Simulation summary

Calculations on the reaction Si-C + H2 → Si-H + H-C of one molecule with one Si-C bond in hydrogenated a-SiCN containing 39 atom % H (Si$_{36}$N$_{22}$C$_{28}$H$_{54}$ supercell) (at one 1.92 Å bond picked for a low transition state, with the attacked Si bonded to 2 N and 2 C, and the leaving C to 1 H and 3 Si at angles of 93°, 102° and 146° to the bond) with r2SCAN on r2SCAN+rVV10 geometries (remark: not checked against measurements; the glass is a bond-switching model) yield an E(pre-reaction complex) − E(empty glass) − E(free molecule) of -0.03 eV.

With r2SCAN on r2SCAN+rVV10 geometries, we obtain for the reaction Si-CH3 + NH3 → Si-NH2 + CH4 of one molecule with one Si-CH3 bond in methyl-terminated OSG (SiCOH) with Me/Si ≈ 0.67 (Si$_{27}$C$_{18}$O$_{45}$H$_{54}$ cell) (at one 1.84 Å bond picked as typical, with the attacked Si bonded to 3 O and 1 C, and the leaving C to 3 H and 1 Si at angles of 109°, 111° and 113° to the bond) (remark: not checked against measurements; the glass is a bond-switching model) an E(pre-reaction complex) − E(empty glass) − E(free molecule) of -0.11 eV.

With rev-vdW-DF2 on r2SCAN+rVV10 geometries, we obtain for the reaction Si-Si + H2 → Si-H + H-Si of one molecule with one Si-Si bond in a-SiC:H with 42 at.% H (modeled as Si$_{40}$C$_{44}$H$_{60}$) (at one 2.4 Å bond picked as typical, with the attacked Si bonded to 3 C and 1 Si, and the leaving Si to 1 H, 1 C and 2 Si at angles of 106°, 107° and 115° to the bond) (remark: not checked against measurements; the glass is a bond-switching model) an E(pre-reaction complex) − E(empty glass) − E(free molecule) of -0.11 eV.

Calculations on the reaction Si-O + HF → Si-F + H-O of one molecule with one Si-O bond in amorphous SiOCN with 11% H (modelled as Si40O40N18C10H14) (at one 1.63 Å bond picked as typical, with the attacked Si bonded to 2 O, 1 N and 1 C, and the leaving O to 2 Si at an angle of 126° to the bond) with r2SCAN+rVV10 (remark: not checked against measurements; the glass is a bond-switching model) yield an E(pre-reaction complex) − E(empty glass) − E(free molecule) of -0.78 eV.